Bi2MgO6(101) (P42/mnm) covered by TiAl(101) (P4/mmm)
functional: r2SCAN+rVV10
shortest nearest-neighbour distance across the interface: 1.78 Å
interface dipole potential: -1.81 eV

BiSe2(100) (C2/m) covered by Ag(100) (Fm-3m)
functional: r2SCAN+rVV10
shortest nearest-neighbour distance across the interface: 2.67 Å

arsenene monolayer supported on IrTe2
functional: r2SCAN+rVV10
work per unit area to rigidly separate the interface: 0.384 J/m2
interfacial spacing: 3.09 Å
contact work function: 5.14 eV
vacuum level with the sheet relative to that without it: -0.614 eV

GaP(111)A (F-43m) covered by RbLuS2(0001) (R-3m), coincidence cell 2
functional: r2SCAN+rVV10
work of separation per unit area: 0.328 J/m2
shortest nearest-neighbour distance across the interface: 3.58 Å
interface dipole potential: -1.98 eV

CdZnTe2(100) (P-4m2) [zincblende (110)]/BaMg2P2(0001) (P-3m1), coincidence cell 3
functional: r2SCAN+rVV10 with HSE06 band edges
VBO (CdZnTe2 − BaMg2P2): 0.325 eV
CBO (CdZnTe2 − BaMg2P2): 0.0975 eV

Mg(0001) (P63/mmc) covered by Zr2InN(0001) (P63/mmc), coincidence cell 2
functional: r2SCAN+rVV10
work of separation per unit area: 2.99 J/m2
shortest nearest-neighbour distance across the interface: 3.18 Å
Φ(Zr2InN) − Φ(Mg): 0.795 eV

Fm-3m ZrC(100) on I4/mmm ZrH2(112)
functional: r2SCAN+rVV10
work of separation per unit area: 2.80 J/m2
shortest nearest-neighbour distance across the interface: 2.25 Å
Φ(ZrC) − Φ(ZrH2): 0.885 eV

Au(111) bonded to CaF2(110)
functional: r2SCAN+rVV10
remark: this method failed a lab check: a work of adhesion's change between two substrates
interface separation energy: 0.480 J/m2
W_adh (upper limit 2 × metal surface energy): 0.478 J/m2
angle of contact: 128 degrees

CuS2(100) (Pa-3) covered by Hf3AlN(001) (Cmcm)
functional: r2SCAN+rVV10
work of separation per unit area: 3.89 J/m2
shortest nearest-neighbour distance across the interface: 2.38 Å
Φ(Hf3AlN) − Φ(CuS2): -1.61 eV

Bi2Se3(0001) (R-3m)/Y3TaO7(110) (C2221)
functional: r2SCAN+rVV10 with HSE06 band edges
VBO (Bi2Se3 − Y3TaO7): 1.70 eV
CBO (Bi2Se3 − Y3TaO7): -3.15 eV

Pnma NiSi(001) on I41/amd ZrSiO4(110)
functional: r2SCAN+rVV10
shortest nearest-neighbour distance across the interface: 1.76 Å
interface dipole potential: 0.392 eV

CuCdGaS3 (C2221)
functional: DD-r2SCANH with spin-orbit coupling
energy by which the lowest direct gap exceeds the band gap with the DD-r2SCANH functional: 0.00 eV

Im-3m Na(111) on P63/mmc V2AlC(0001), fit 2
functional: r2SCAN+rVV10
work of separation per unit area: 1.41 J/m2
shortest nearest-neighbour distance across the interface: 2.86 Å
Φ(Na) − Φ(V2AlC): -2.24 eV

MnTiO3(01-12) (R-3) covered by AlP(110) (F-43m)
functional: r2SCAN+rVV10
work of separation per unit area: 1.18 J/m2
shortest nearest-neighbour distance across the interface: 1.75 Å
interface dipole potential: 1.41 eV

Ge/Si0.46875Ge0.53125 on Ge(001)
functional: HSE06 with spin–orbit coupling
CBO (Si0.46875Ge0.53125 − Ge): -0.305 eV
VBO (Ge − Si0.46875Ge0.53125): 0.270 eV
calculated band gap of Ge: 0.716 eV
calculated band gap of Si0.46875Ge0.53125: 0.681 eV

Y2Mo3Si4 (P21/c)
functional: r2SCAN
formation energy from the elements: -0.69 eV/atom

AgAlO2(10-10) (P63/mmc)/CuFeO2(01-12) (R-3m)
functional: r2SCAN+rVV10 with HSE06 band edges
VBO (AgAlO2 − CuFeO2): -1.11 eV
CBO (AgAlO2 − CuFeO2): 0.0458 eV

Fd-3m Si(110) on F-43m BeTe(110)
functional: r2SCAN+rVV10
work of separation per unit area: 1.82 J/m2
shortest nearest-neighbour distance across the interface: 2.22 Å
interface dipole potential: 0.611 eV

CaCN2(11-20) (R-3m)/SrMg2Bi2(0001) (P-3m1)
functional: r2SCAN+rVV10 with HSE06 band edges
VBO (CaCN2 − SrMg2Bi2): -3.28 eV
CBO (CaCN2 − SrMg2Bi2): 1.01 eV

MoS2(0001) (P63/mmc)/CdSe(10-10) (P63mc)
functional: r2SCAN+rVV10 with HSE06 band edges
VBO (MoS2 − CdSe): 0.370 eV
CBO (MoS2 − CdSe): 0.359 eV

NbB(001) (Cmcm) covered by Na(100) (Im-3m), coincidence cell 3
functional: r2SCAN+rVV10
work of separation per unit area: 1.20 J/m2
shortest nearest-neighbour distance across the interface: 2.64 Å
Φ(Na) − Φ(NbB): -0.774 eV

P4/nmm BaZrN2(001) on Pnma CsPbBr3(010)
functional: r2SCAN+rVV10 with HSE06 band edges
VBO (BaZrN2 − CsPbBr3): 0.520 eV
CBO (BaZrN2 − CsPbBr3): 0.836 eV

InP(111)A (F-43m) covered by AlSb(111)B (F-43m), coincidence cell 3
functional: r2SCAN+rVV10
work of separation per unit area: 2.34 J/m2
shortest nearest-neighbour distance across the interface: 2.39 Å
interface dipole potential: 0.498 eV

P4/nmm SnO(001) on Fm-3m BaO(100)
functional: r2SCAN+rVV10
work of separation per unit area: 0.282 J/m2
shortest nearest-neighbour distance across the interface: 3.85 Å
interface dipole potential: 0.453 eV

Ni2CrS4 (Imma)
functional: r2SCAN+rVV10
atomic volume: 15.7 Å³ per atom

AlAs(110) (F-43m) covered by BiGaO3(001) (Pcca)
functional: r2SCAN+rVV10
work of separation per unit area: 1.44 J/m2
shortest nearest-neighbour distance across the interface: 1.78 Å
interface dipole potential: -0.542 eV

Ga3PO7(11-20) (R3m) covered by SrSn(001) (Cmcm)
functional: r2SCAN+rVV10
shortest nearest-neighbour distance across the interface: 2.37 Å
interface dipole potential: -0.767 eV

Hf/BeTe(001) interface
functional: r2SCAN
interfacial energy: 0.303 J/m2

P63/mmc AuSn(0001) on P21 HfZrO4(001) [ferroelectric hafnia (100)]
functional: r2SCAN+rVV10
shortest nearest-neighbour distance across the interface: 2.26 Å

AlB2-type ZrB2 (P6/mmm)
functional: r2SCAN
incompressibility: 243 GPa
observed: bulk modulus = 218 GPa

RuAl2(001) (Fddd)/BaO2H2(10-1) (P21/c)
functional: r2SCAN+rVV10 with HSE06 band edges
VBO (RuAl2 − BaO2H2): 5.05 eV
CBO (RuAl2 − BaO2H2): -0.839 eV

La2ZnO4 (Cmce), (100)-oriented surface
functional: r2SCAN
ionisation energy: 4.85 eV